Relaxed structures from a DFT study of a Si vacancy near the interface of SiO2 on 4H-SiC(1-100)

They can include metastable forms and reference structures, such as a clean host or a free molecule. Learned potentials proposed many of the starting structures, and made any amorphous part.

A periodic cell (C160H8O138Si223, charge -4), relaxed in HSE06:
529
Lattice="12.3112 10.0772 0 -12.3112 10.0772 0 -0.1149 0.7693 25.09" pbc="T T T"
Si 4.461 5.541 0.136
C 4.622 7.396 0.141
Si -4.677 5.164 0.21
C 7.748 7.042 0.206
C -4.545 7.057 0.211
C -7.7 7.174 0.175
C 1.461 7.216 0.2
H 3.018 10.023 0.209
H -9.274 10.052 0.223
Si -4.772 15.174 0.19
Si 4.528 15.356 0.198
Si 1.519 5.276 0.324
Si 1.469 15.367 0.335
C 1.491 17.245 0.259
Si -1.539 5.13 0.378
C -1.567 7.023 0.382
Si -1.601 15.198 0.376
C -1.576 17.091 0.379
Si -7.294 12.914 0.546
C -6.408 14.68 0.92
C -3.156 4.538 1.143
C 3.072 5.01 1.14
Si -6.138 7.78 1.071
Si 6.172 7.811 1.051
Si 3.032 12.856 1.144
C -3.198 14.599 1.136
C 6.078 14.655 1.072
Si 0.05 2.625 1.202
C 0.003 4.53 1.185
Si 3.037 7.724 1.151
Si 9.203 7.738 1.202
Si -9.252 7.773 1.151
Si -3.091 7.755 1.206
Si -0.026 7.764 1.176
C -9.265 9.61 1.229
C -6.128 9.627 1.183
C -3.107 9.625 1.193
C -0.079 9.646 1.211
C 3.028 9.628 1.235
C 9.192 9.643 1.2
C 6.182 9.694 1.171
Si -0.007 12.726 1.185
Si 6.105 12.777 1.171
C -0.02 14.611 1.186
C 3.032 14.746 1.197
Si -0.038 17.829 1.195
C -0.079 19.682 1.207
Si -3.124 2.694 1.25
Si -3.15 12.737 1.276
Si -7.706 10.323 2.035
Si 4.588 10.276 2.029
C 1.543 12.169 2.047
C 4.556 12.18 2.017
C -1.597 2.081 2.075
Si -10.807 10.308 2.069
Si -4.634 10.297 2.112
Si -1.599 10.276 2.105
Si 1.494 10.274 2.057
Si 7.674 10.278 2.103
Si 10.74 10.27 2.102
C -7.693 12.098 2.065
C -1.52 12.164 2.085
C 7.631 12.171 2.092
C 1.373 1.997 2.158
C -4.488 12.066 2.184
Si 6.051 5.152 2.785
C 6.14 7.101 2.833
Si -6.197 5.22 2.888
Si -3.12 5.207 2.925
Si -0.006 5.19 2.94
Si 3.05 5.243 2.892
C -6.161 7.106 2.871
C -0.021 7.105 2.946
Si -3.163 15.266 2.906
C 3.055 17.201 2.936
C -3.104 7.1 2.96
C 3.046 7.171 2.974
Si -0.041 15.272 2.956
Si 3.043 15.325 2.958
C -3.106 17.173 2.955
C -0.026 17.167 2.957
Si -7.735 12.751 3.706
Si -1.549 2.691 3.832
Si 1.523 2.679 3.779
C -4.664 4.591 3.815
C -1.577 4.586 3.821
C 1.519 4.591 3.835
C 4.572 4.585 3.788
Si -4.648 7.736 3.82
Si -1.559 7.733 3.83
Si 4.6 7.746 3.777
Si 7.65 7.715 3.793
Si -7.706 7.76 3.787
Si 1.515 7.753 3.832
C -10.805 9.604 3.849
C -7.715 9.623 3.826
C 1.488 9.646 3.841
C 4.604 9.645 3.815
Si -4.666 12.746 3.796
Si -1.585 12.769 3.839
Si 1.509 12.779 3.823
Si 4.573 12.782 3.804
Si 7.661 12.783 3.841
C -4.699 14.657 3.774
C -1.597 14.662 3.819
C 4.586 14.67 3.816
Si -1.566 17.806 3.833
Si 1.515 17.823 3.832
C -4.649 9.596 3.872
C -1.581 9.622 3.866
C 7.67 9.615 3.854
C 10.742 9.617 3.863
C 1.507 14.668 3.852
Si -0.015 0.197 4.714
Si -9.259 10.267 4.687
Si -6.191 10.272 4.697
Si -3.124 10.271 4.727
Si -0.042 10.266 4.723
Si 3.047 10.255 4.693
Si 6.129 10.261 4.704
Si 9.21 10.254 4.728
C -9.261 12.15 4.712
C -6.198 12.151 4.716
C -0.031 12.161 4.724
C 3.046 12.154 4.707
C 6.115 12.156 4.7
C 9.203 12.152 4.728
C -0.039 2.085 4.759
C -3.099 12.16 4.769
Si 4.587 5.206 5.543
Si -4.673 15.285 5.547
Si -4.649 5.222 5.588
Si -1.568 5.219 5.587
Si 1.51 5.214 5.589
C -7.714 7.114 5.584
C -4.644 7.106 5.604
C -1.566 7.112 5.614
C 1.504 7.117 5.621
C 4.601 7.115 5.576
C 7.663 7.109 5.585
Si -1.587 15.296 5.586
Si 1.5 15.298 5.617
Si 4.587 15.302 5.584
C -1.568 17.187 5.614
C 1.509 17.184 5.623
Si -9.267 12.773 6.447
Si -6.188 12.77 6.443
Si -0.042 2.703 6.489
C -3.104 4.589 6.487
C -0.043 4.595 6.503
C 3.053 4.592 6.491
Si -6.179 7.747 6.469
Si -3.104 7.743 6.484
Si -0.033 7.737 6.497
Si 3.059 7.73 6.468
Si 6.131 7.733 6.46
C -9.266 9.625 6.49
C -6.181 9.627 6.491
C -3.099 9.628 6.512
C -0.036 9.628 6.506
C 3.046 9.625 6.481
C 6.132 9.626 6.484
C 9.212 9.626 6.507
Si -3.101 12.779 6.5
Si -0.042 12.78 6.483
Si 3.041 12.777 6.467
Si 6.124 12.777 6.456
Si 9.213 12.776 6.489
C -6.197 14.663 6.461
C -3.118 14.672 6.479
C -0.051 14.669 6.501
C 3.05 14.666 6.5
C 6.119 14.662 6.471
Si -3.111 17.813 6.476
Si -0.034 17.819 6.495
Si 3.057 17.821 6.477
C -0.033 19.703 6.505
Si -7.724 10.26 7.344
Si 4.588 10.253 7.343
C 4.587 12.149 7.328
C -7.724 12.152 7.335
C -1.57 2.084 7.418
C 1.494 2.077 7.367
Si -10.805 10.262 7.364
Si -4.643 10.263 7.363
Si -1.566 10.265 7.391
Si 1.503 10.257 7.364
Si 7.672 10.258 7.362
Si 10.752 10.264 7.389
C -4.647 12.154 7.369
C -1.556 12.164 7.418
C 1.495 12.153 7.36
C 7.662 12.152 7.356
C -6.168 7.112 8.249
C 6.144 7.113 8.244
Si -6.193 15.295 8.212
Si -3.111 15.303 8.245
Si 6.121 15.3 8.226
Si -3.101 5.226 8.254
Si -0.05 5.223 8.27
Si 3.053 5.216 8.26
C -3.101 7.118 8.272
C -0.042 7.117 8.295
C 3.06 7.114 8.271
Si -0.057 15.301 8.272
Si 3.05 15.298 8.274
C -3.104 17.197 8.267
C -0.042 17.192 8.292
C 3.059 17.19 8.276
Si 1.486 2.694 9.116
C -4.656 4.592 9.096
C 1.488 4.586 9.148
Si -7.691 7.732 9.134
Si -4.637 7.748 9.143
Si 1.512 7.738 9.143
Si 4.621 7.727 9.129
Si 7.672 7.745 9.14
C -7.716 9.613 9.124
C -4.631 9.631 9.148
C 4.595 9.612 9.119
C 7.68 9.631 9.144
Si -7.72 12.778 9.066
Si -4.65 12.782 9.114
Si 1.484 12.771 9.117
Si 4.591 12.779 9.069
Si 7.663 12.782 9.111
C -4.66 14.671 9.093
C 1.484 14.662 9.147
Si 1.51 17.819 9.145
Si -1.564 2.71 9.183
C -1.585 4.603 9.214
C 4.607 4.592 9.164
Si -1.583 7.746 9.178
C -10.813 9.627 9.158
C -1.556 9.635 9.181
C 1.5 9.626 9.155
C 10.754 9.635 9.179
Si -1.56 12.788 9.184
C -1.59 14.681 9.21
C 4.606 14.668 9.166
Si -1.585 17.824 9.174
C -9.26 12.121 9.912
C 3.051 12.12 9.907
Si -9.252 10.225 9.996
Si 3.059 10.223 9.994
Si -6.184 10.263 9.982
Si -3.097 10.274 10.038
Si 6.128 10.262 9.979
Si 9.216 10.273 10.037
C -6.204 12.145 9.959
C 6.107 12.145 9.953
C -3.117 12.156 10.024
C 9.19 12.155 10.024
C -0.016 2.096 10.11
Si -0.025 10.267 10.076
C -0.013 12.172 10.113
Si -0.024 20.346 10.076
Si -4.663 5.234 10.832
Si -4.664 15.31 10.828
Si 1.481 5.233 10.903
C -7.646 7.112 10.929
C -4.632 7.133 10.936
C 1.516 7.124 10.931
C 4.666 7.113 10.926
C 7.68 7.133 10.934
Si 1.477 15.311 10.903
C 1.515 17.201 10.931
Si 4.647 5.218 10.96
Si -1.597 5.256 11.009
C -1.603 7.149 10.994
Si -1.6 15.333 11.005
Si 4.646 15.296 10.966
C -1.604 17.227 10.991
Si -9.277 12.775 11.597
Si 3.033 12.775 11.595
C 3.033 4.587 11.733
Si -6.245 12.753 11.698
Si 6.067 12.753 11.694
C 3.03 14.662 11.732
C -3.194 4.565 11.779
Si 3.11 7.694 11.761
Si -6.137 7.806 11.823
Si -0.032 7.757 11.802
Si 6.176 7.805 11.821
C -9.237 9.567 11.788
C 3.074 9.567 11.784
C -6.174 9.679 11.757
C -3.091 9.696 11.836
C 6.138 9.68 11.752
C 9.222 9.697 11.835
Si -3.104 12.763 11.783
Si 9.206 12.764 11.784
C -6.105 14.626 11.846
C -3.194 14.642 11.776
C 6.205 14.625 11.846
Si -0.034 17.837 11.801
Si 3.108 17.772 11.762
Si -0.015 2.75 11.912
C -0.048 4.647 11.923
Si -3.139 7.82 11.865
C -0.019 9.623 11.882
Si -0.014 12.827 11.914
C -0.05 14.723 11.92
Si -3.139 17.897 11.864
C -0.02 19.701 11.885
C 1.613 2.053 12.646
Si -7.721 10.281 12.637
Si 4.591 10.281 12.633
C 1.615 12.128 12.647
C -7.798 12.171 12.585
C -4.71 12.203 12.63
C 4.514 12.171 12.577
C 7.6 12.202 12.628
C -1.578 2.09 12.708
Si -10.74 10.225 12.676
Si 1.57 10.222 12.674
Si -4.664 10.336 12.658
Si 7.648 10.336 12.655
C -1.577 12.165 12.71
Si -1.55 10.293 12.78
Si 10.763 10.296 12.784
O -3.62 4.941 13.136
O -3.618 15.022 13.131
O 3.28 6.926 13.22
O 3.275 17 13.22
O -0.08 7.097 13.308
O -0.079 17.176 13.306
Si 2.986 5.336 13.428
Si 2.982 15.412 13.427
O -5.926 7.511 13.458
O 6.388 7.517 13.457
O -3.341 7.571 13.502
Si -5.16 14.525 13.496
Si 7.149 14.522 13.5
O -3.338 17.652 13.502
Si 0.082 5.502 13.603
Si 0.08 15.581 13.598
H -1.644 2.479 13.732
H -1.642 12.552 13.734
O 2.118 2.526 13.931
O 2.124 12.598 13.93
O -4.997 12.917 13.869
O 7.308 12.913 13.868
H -7.682 9.835 14.046
H 4.629 9.836 14.041
Si -8.555 12.861 14.108
Si 3.762 12.86 14.103
O 1.565 5.251 14.179
O -10.573 9.732 14.215
O -4.702 9.735 14.178
O 1.731 9.72 14.21
O 7.61 9.739 14.176
O 1.56 15.324 14.178
O 3.994 4.407 14.312
Si -4.654 8.11 14.322
Si 7.661 8.113 14.323
O 3.993 14.485 14.309
O -1.486 9.839 14.362
O 10.834 9.854 14.371
O -5.683 5.119 14.84
O -0.905 5.082 14.814
O -5.677 15.204 14.835
O -0.911 15.164 14.805
O -8.128 12.179 15.485
O 4.201 12.181 15.476
O 2.797 7.754 15.746
Si 1.77 9.014 15.655
O 2.813 17.838 15.738
Si 1.782 19.097 15.656
O -4.649 7.841 15.919
O 7.671 7.851 15.921
Si -1.12 9.429 15.886
Si -1.106 19.516 15.894
O 0.245 8.546 15.961
O 0.257 18.631 15.963
Si -0.948 4.691 16.381
O 5.085 6.424 16.444
Si -0.96 14.767 16.369
Si -6.195 15.252 16.356
Si 6.122 15.251 16.366
O -1.272 3.109 16.488
O -7.215 6.427 16.461
O -1.283 13.185 16.462
O -2.349 8.696 16.605
O -2.329 18.765 16.602
O -10.001 10.112 16.743
O 2.301 10.116 16.731
Si -8.307 7.545 16.828
Si 4 7.543 16.827
O -0.792 10.713 16.791
O 11.526 10.715 16.815
Si -8.101 12.935 16.913
Si 4.206 12.933 16.907
O -6.805 13.873 16.939
O 5.49 13.884 16.955
O 2.986 3.886 17.127
O 0.475 4.94 17.148
O -2.158 5.468 17.096
O -7.665 9.04 17.082
O 4.64 9.043 17.068
O 2.96 13.94 17.107
O 0.461 15.009 17.145
O -2.169 15.542 17.084
O -4.857 5.265 17.225
Si -3.801 8.367 17.235
Si 8.529 8.371 17.234
O -4.872 15.368 17.224
Si -0.574 2.05 17.494
Si -0.608 12.122 17.477
O 0.98 2.438 17.689
Si -8.696 10.163 17.713
Si 3.608 10.163 17.7
O 0.942 12.508 17.713
Si 1.558 3.945 17.864
O -8.105 11.66 17.919
O 4.201 11.66 17.911
Si 1.539 14.008 17.853
Si -3.497 5.54 18.003
O -4.529 9.642 17.971
O 7.825 9.662 17.964
Si -3.506 15.618 17.994
O 3.284 7.13 18.218
O 3.264 17.206 18.209
O -3.635 7.146 18.322
O -3.624 17.226 18.322
O -1.268 12.227 18.933
O -1.189 2.171 18.969
O -3.417 4.378 19.14
O -3.429 14.433 19.109
O -9.097 9.612 19.181
O 3.205 9.621 19.167
O 1.816 4.342 19.396
O 1.815 14.406 19.387
Si -4.3 10.205 19.517
Si 8.053 10.223 19.512
Si -8.96 8.034 19.558
Si 3.349 8.047 19.56
O -2.73 9.797 19.642
O 9.621 9.814 19.647
O -4.432 11.871 19.773
O 7.933 11.886 19.786
O -7.477 7.779 20.121
O 4.827 7.819 20.145
Si -3.772 13.344 20.302
Si 8.59 13.352 20.327
O 2.079 7.655 20.434
O -0.614 8.186 20.35
O -0.586 18.283 20.37
O -5.309 9.316 20.474
O 7.028 9.345 20.45
Si -1.042 12.259 20.541
O 2.096 17.715 20.457
Si -0.968 2.21 20.579
Si -1.645 9.385 20.77
Si -1.618 19.485 20.789
Si 1.277 4.39 20.933
Si 1.21 14.434 20.893
O -0.794 10.743 21.048
O 0.182 13.192 21.011
O 0.412 15.843 21.041
O -2.359 2.853 21.091
O 0.265 3.121 21.071
O 0.422 5.776 21.058
Si 0.625 7.383 21.08
Si -6.209 8.064 21.088
Si 6.103 8.127 21.093
O 11.548 10.76 21.081
O -2.422 12.898 21.077
Si 0.633 17.452 21.09
O -5.383 6.673 21.242
O 6.906 6.726 21.265
O -4.553 14.304 21.374
O 7.796 14.274 21.429
O 2.548 4.276 21.939
O -2.636 8.97 21.957
O 9.692 8.981 21.966
O 2.43 14.23 21.962
Si -4.51 5.658 22.183
Si -4.524 15.752 22.157
O -3.076 6.438 22.34
O -3.077 16.522 22.303
O -6.863 8.31 22.524
O 5.48 8.502 22.51
O 0.647 7.958 22.563
O 0.652 17.976 22.592
Si -2.94 7.891 23.095
O -9.371 8.969 23.145
O 2.926 9.089 23.102
Si -2.937 17.959 23.085
Si 2.949 4.704 23.494
Si 2.74 14.585 23.524
O 4.016 5.95 23.613
Si 4.459 9.071 23.621
O -4.992 5.466 23.723
Si -7.833 8.924 23.654
Si 1.408 8.858 23.662
O -11.558 10.292 23.696
O 0.75 10.362 23.672
O 4.963 10.635 23.716
O -4.983 15.525 23.684
Si 1.416 18.875 23.689
O -7.3 10.455 23.753
O 4.09 15.491 23.772
O -4.323 8.215 23.913
O 8 8.204 23.914
O -1.819 10.948 23.908
O 10.492 10.943 23.916
O -4.652 10.981 23.891
O 7.654 10.983 23.877
O 1.452 15.491 23.922
O 1.491 5.281 23.958
H -1.637 5.494 24.052
O -1.668 8.105 24.062
H -1.643 15.562 24.051
O -1.661 18.166 24.059
O -8.641 13.673 24.419
Si -0.325 1.032 24.607
Si -0.34 11.133 24.591
Si -6.127 11.199 24.61
Si 6.186 11.242 24.574
Si -3.24 11.289 24.645
Si 9.076 11.282 24.635
O 2.861 13.336 24.582
O -6.368 12.78 24.703
O -0.091 2.638 24.787
O -0.082 12.746 24.786
O -3.176 12.901 24.842
O 5.995 12.85 24.768
O 9.062 12.902 24.835
